Computed values

According to PET-OMat-S (machine-learned potential), CsAuZnTe2 [Cmme] has a compression modulus of 15 GPa. According to PBEsol, a neutral Cu vacancy (10-fold site) in Co3Cu3Al8 [P-1] (28-atom cell) (remark: doubtful: it relaxed to a cell whose proportions differ from the given one's by over 8%) has a mean density of states in a window of roughly ±0.4 eV centred on EF of 0.395 states/eV per atom. At the r2SCAN level, a (100) film of CaFe2SiP (about 8 Å thick, with Y for the outermost Ca) shows a computed bandgap energy of 0.00 eV. At the r2SCAN+rVV10 level, a neutral antimony-site vacancy (site 1 of 2) in BiGaSb2Te6 [P1] (30-atom supercell) shows a computed largest Eg near the Fermi energy of 0.427 eV and a computed energy gap between occupied and unoccupied states of 0.000 eV.